Simulation summary

DFT-PBEsol gives a silver substitutional on palladium (10-fold site) in ordered PdGe$_{0.5}$Si$_{0.5}$ (P4mm) (substituted fraction x = 1/16) a density of states within about 0.4 eV of the Fermi energy of 0.319 states/eV per atom.